{"formula": "Ni3Pd7", "sg": "C2/m", "xc": "r2SCAN meta-GGA", "volume [Å3/atom]": 13.9}
{"formula": "Sr2CuSbS5", "sg": "Cmc21", "xc": "HSE06 hybrid DFT", "calculated minimum direct band gap [eV]": 0.50, "calculated band gap with SOC [eV]": 0.39, "calculated E_g^dir (with SOC) [eV]": 0.49}
{"formula": "K2CoI4", "sg": "P21/m", "xc": "r²SCAN+U+rVV10", "volume [Å3/atom]": 39.8}
{"formula": "PbTe", "sg": "Cm", "xc": "r²SCAN+rVV10", "m_e* [m_0]": 0.29, "measured": "PbTe (halite, Fm-3m): electron mass 0.21 m_e (density-of-states)"}
{"formula": "AlReCl8", "sg": "Cmcm", "xc": "r²SCAN+rVV10", "main component V_zz of the EFG tensor at Al [×10²¹ V/m²]": -2.80, "Al-site field-gradient asymmetry parameter": 0.99, "Al quadrupolar coupling magnitude [MHz]": 9.93, "maximum aluminum nuclear quadrupole resonance (NQR) frequency [MHz]": 2.63, "main component V_zz of the EFG tensor at Re [×10²¹ V/m²]": 24.1, "Re-site field-gradient asymmetry parameter": 0.12}
{"formula": "Y3Mg3CuZnGa", "sg": "P-6", "xc": "r2SCAN meta-GGA", "shear modulus of elasticity [GPa]": 35.4, "Young's modulus [GPa]": 89.2, "transverse contraction ratio": 0.26, "calculated density [g cm⁻³]": 4.48, "bulk modulus (K) [GPa]": 62.4, "universal elastic anisotropy index": 1.2}
{"formula": "Y2Sc2Sn2N", "sg": "I4/mmm", "xc": "r2SCAN meta-GGA", "absorption cross section per unit volume of a small sphere in water from 400 to 700 nm [μm²/μm³]": 18, "absorption cross section per unit volume of a small sphere in water from 700 to 1350 nm [μm²/μm³]": 5.2}
{"formula": "SnV2(P2O7)2", "sg": "P1", "xc": "r²SCAN+U", "ΔE_f [eV atom⁻¹]": -2.43}
{"formula": "Sr3YFe2O8", "sg": "Cm", "xc": "r²SCAN+U shifted to the HSE06 gap", "long-wavelength index of refraction": 2.63, "ε_inf": 6.92, "optical anisotropy Δn in the long-wavelength limit": 0.707, "birefringence (λ = 589 nm)": 0.353, "direct absorption edge (α = 1 μm⁻¹) [eV]": 1.30, "calculated absorption onset relative to the band gap [eV]": 0.18}
{"formula": "CsAs3O8", "sg": "C2/c", "xc": "r2SCAN meta-GGA", "second-order elastic constant C44 [GPa]": 29.1, "second-order elastic constant C55 [GPa]": 41.6, "second-order elastic constant C66 [GPa]": 47.4, "second-order elastic constant C15 [GPa]": -16.7, "second-order elastic constant C25 [GPa]": -5.5, "second-order elastic constant C35 [GPa]": -5.0}
{"formula": "Ca2IrPtSn4", "sg": "Amm2", "xc": "r2SCAN meta-GGA", "second-order elastic constant C44 [GPa]": 36.4, "second-order elastic constant C55 [GPa]": 35.9, "second-order elastic constant C66 [GPa]": 67.5}
{"formula": "Ag8Te3Se", "sg": "P1", "xc": "r2SCAN meta-GGA", "volume [Å3/atom]": 23.4}